MnFePt2Ni8 (C2/m, #12) by PBEsol => volume 11.5 Å³ per atom
D022 VAl3 (I4/mmm) by PET-OMat-S (machine-learned potential) => volume 14.7 Å³ per atom
Pb4ZnS3Se2 (I4mm) by r2SCAN => volume 26.4 Å³ per atom
Ca2BeN2 (I4/mmm) by PBEsol => volume 14.2 Å³ per atom